- individual S atom on the (111) surface of Pt: r2SCAN+rVV10 (remark: the program warned about an electronic state) shortest distance to an Pt atom at the most stable adsorption site 2.25 Å, height above the topmost atom of the clean surface at the most stable adsorption site 1.53 Å, Bader charge at the preferred adsorption site -0.09 e, adatom local spin magnetic moment, magnitude, by Hirshfeld analysis at the energetically most favourable site 0.00 μB, ΔE<sub>hcp</sub>-fcc 0.270 eV